Computed values

Within DFT-r2SCAN, an O vacancy with 2 N in place of 2 O beside it near the interface of orthorhombic Hf0.5Zr0.5O2(100) on amorphous Al2O3 (z = 0.0 Å into amorphous Al₂O₃, with z = 0 at interface 1) (remark: one site in one model; a metastable level in HSE06; the glass itself may hold the carrier; involves a charge at which two N have bonded as N2 or its anion; the defect moves or rebonds away from this site; a nearby site is lower; a lower state of another sort isn't counted; includes a wider rearrangement of the stack; its depth differs with its charge; the same calculation in HSE06 missed its lab check) is found to have an E_t − E_V (+6/+5, o-Hf₀.₅Zr₀.₅O₂) of 0.57 eV.